Calculated properties

P-3m1 Ta2C(0001) on Pmmn Ag3Sn(100) was studied in r2SCAN+rVV10, where its work of separation equals 3.68 J/m², its shortest distance across equals 2.94 Å and its contact potential equals 0.458 eV.
Within r2SCAN+rVV10 with HSE06 band edges, a film of MgGeP$_{2}$(101) on CuInSe$_{2}$(110) is found to have a valence offset (film less substrate) of -0.336 eV and a conduction offset (film less substrate) of 1.01 eV.
the junction between β-AlIn$_{0.5}$Ga$_{0.5}$O$_{3}$ and β-Al$_{0.25}$In$_{0.5}$Ga$_{1.25}$O$_{3}$ on β-AlIn$_{0.5}$Ga$_{0.5}$O$_{3}$(010) was studied in a dielectric-dependent hybrid with spin–orbit coupling (remark: this method failed a lab check: barrier for holes), where its hole barrier from the first layer into the second equals -0.200 eV.
NaRhO$_{2}$(0001) covered by Zn(0001) was studied in r2SCAN+rVV10 (remark: this method failed a lab check: work of separation), where its work of separation equals 0.737 J/m².